Simulation summary

HISS run on O vacancy with Mg in place of Hf beside it near the interface of amorphous HfO2 on amorphous In2O3, z = 0.0 Å into amorphous HfO₂, with z = 0 at interface 1 (remark: one site in one model; a lower structure may be missing; a hybrid's energy for a metal is a doubtful reference; not checked against measurements) finished: passivation reaction energy (negative if exothermic) exchanging atoms with hcp Mg and hcp Hf (Fermi level at mid-gap of amorphous In2O3) = 5.86 eV